DFT results

The recoil ejection of H2O from the surface of hydroxylated monoclinic ZrO2(-111), with 2.3 terminal OH, 2.3 bridging OH and 2.3 H2O per nm² (kick along the outward normal to the group H2O as a whole, which has 1 O-Zr bond to the surface and whose O lies 0.23 Å below the highest atom, 1.33 nm² cell at 0 K) was studied in r²SCAN molecular dynamics (remark: not checked against measurements), where its est. post-escape outward K.E. of H₂O (recoil energy 2.49 eV) equals 1.04 eV.